Computed values

Calculations on Sr2Cd2SiGe (P4mm) (at the lattice parameters of Sr2Mg2SiGe) with PBEsol yield a density of states within about 0.2 eV of the Fermi level of 0.214 states/eV per atom and a Drude plasma energy (along c) of 0.919 eV.